First-principles data

| crystal | space group | case | lab value | theory | remark | result |
|---|---|---|---|---|---|---|
| hexagonal Mn₆GaGe | P6̄m2 | - | - | MACE-MPA-0 (machine-learned potential) | - | shear modulus (VRH average) 60.40 GPa; modulus of elasticity (Hill average) 148.1 GPa; C11 192.8 GPa; C12 76.93 GPa; C13 17.21 GPa; C33 206.6 GPa |
| monoclinic HfZr₂Pt₂NiAl₃ | Cm | - | - | SevenNet-l3i5 (machine-learned potential) | - | shear modulus (VRH average) 22.28 GPa; modulus of elasticity (Hill average) 63.58 GPa; maximum zone-centre vibrational frequency of the computational cell 309.4 cm⁻¹; Voigt-Reuss-Hill Poisson ratio ν_VRH 0.427; polycrystalline longitudinal sound velocity 4.279 km/s; v_t (polycrystal) 1.529 km/s |
| Sc2Co3Si | P63/mmc | - | - | PET-OMat-S (machine-learned potential) | - | shear modulus (VRH average) 66.69 GPa; modulus of elasticity (Hill average) 173.9 GPa; C11 253.9 GPa; C12 86.50 GPa; C13 96.96 GPa; C33 263.2 GPa |
| tetragonal MnCo₂Ga₃ | P4/mmm | - | - | PET-OMat-S (machine-learned potential) | - | shear modulus (VRH average) 65.91 GPa; modulus of elasticity (Hill average) 171.4 GPa; C11 238.5 GPa; C12 82.64 GPa; C13 120.5 GPa; C33 168.4 GPa |
| rhombohedral Hf₂Ti₂Cr₃N₇ | R3m | - | - | MACE-MPA-0 (machine-learned potential) | - | shear modulus (VRH average) 102.7 GPa; modulus of elasticity (Hill average) 268.6 GPa; C11 366.5 GPa; C12 161.4 GPa; C13 164.2 GPa; C33 382.8 GPa |
| orthorhombic RbCaClBr₂ | Cmcm | on the lattice of KCaClBr2 | - | PET-MAD-S 1.6 (machine-learned potential) | - | shear modulus (VRH average) 13.56 GPa; modulus of elasticity (Hill average) 34.93 GPa; Voigt-Reuss-Hill Poisson ratio ν_VRH 0.288; polycrystalline longitudinal sound velocity 3.627 km/s; v_t (polycrystal) 1.979 km/s; θ_D from the mean sound velocity 209.7 K |
| Ni3PdPt4Ga4 | Cm | - | - | SevenNet-l3i5 (machine-learned potential) | - | shear modulus (VRH average) 31.50 GPa; modulus of elasticity (Hill average) 88.57 GPa; Voigt-Reuss-Hill Poisson ratio ν_VRH 0.406; polycrystalline longitudinal sound velocity 3.906 km/s; v_t (polycrystal) 1.554 km/s; θ_D from the mean sound velocity 216.3 K |
| cubic NbCu₃ | Pm3̄m | - | - | MACE-MPA-0 (machine-learned potential) | - | shear modulus (VRH average) 23.99 GPa; modulus of elasticity (Hill average) 67.64 GPa; C11 134.7 GPa; C12 119.6 GPa; C44 49.39 GPa; Voigt-Reuss-Hill Poisson ratio ν_VRH 0.409 |
| monoclinic Cd₂HgS₂Te | Cm | - | - | Stillinger-Weber (force field) | - | shear modulus (VRH average) 26.87 GPa; modulus of elasticity (Hill average) 69.33 GPa; Voigt-Reuss-Hill Poisson ratio ν_VRH 0.290; polycrystalline longitudinal sound velocity 3.835 km/s; v_t (polycrystal) 2.084 km/s; θ_D from the mean sound velocity 229.0 K |
| tetragonal Ta₇Mo | I4/mmm | - | - | PET-OMat-S (machine-learned potential) | - | shear modulus (VRH average) 32.82 GPa; modulus of elasticity (Hill average) 93.12 GPa; C11 235.3 GPa; C12 171.1 GPa; C13 167.2 GPa; C33 238.9 GPa |
| monoclinic TaRuCu₃Pt | Cc | - | - | PET-MAD-S 1.6 (machine-learned potential) | - | shear modulus (VRH average) 87.30 GPa; modulus of elasticity (Hill average) 230.2 GPa; maximum zone-centre vibrational frequency of the computational cell 383.5 cm⁻¹; total energy with respect to the R3m-ordered phase 8.447 meV atom⁻¹; Voigt-Reuss-Hill Poisson ratio ν_VRH 0.318; polycrystalline longitudinal sound velocity 4.876 km/s |
| rock-salt InN | Fm3̄m | - | InN (wurtzite, P63mc): Debye temperature 660 K (calorimetric, calorimetry) | PBEsol | doubtful | shear modulus (VRH average) 104.8 GPa; Voigt-Reuss-Hill Poisson ratio ν_VRH 0.255; polycrystalline longitudinal sound velocity 6.120 km/s; v_t (polycrystal) 3.509 km/s; θ_D from the mean sound velocity 499.1 K |
| La2GeBr2 | P-3m1 | - | - | rev-vdW-DF2 | - | shear modulus (VRH average) 15.17 GPa; modulus of elasticity (Hill average) 38.08 GPa; C11 65.41 GPa; C12 21.82 GPa; C13 15.33 GPa |
| YCrRh6 | P4/mmm | - | - | MACE-MPA-0 (machine-learned potential) | - | shear modulus (VRH average) 88.90 GPa; modulus of elasticity (Hill average) 231.0 GPa; C11 284.5 GPa; C12 150.5 GPa; C13 144.0 GPa; C33 280.3 GPa |
| rhombohedral Ga₅N₃PAs | R3m | - | - | PET-MAD-S 1.6 (machine-learned potential) | - | shear modulus (VRH average) 62.99 GPa; modulus of elasticity (Hill average) 160.9 GPa; C11 199.0 GPa; C12 66.05 GPa; C13 74.67 GPa; C33 263.5 GPa |
| monoclinic Zr₄Mo₃ | C2/m | - | - | EAM (force field) | - | shear modulus (VRH average) 34.91 GPa; modulus of elasticity (Hill average) 97.47 GPa; Voigt-Reuss-Hill Poisson ratio ν_VRH 0.396; polycrystalline longitudinal sound velocity 5.005 km/s; v_t (polycrystal) 2.076 km/s; θ_D from the mean sound velocity 261.5 K |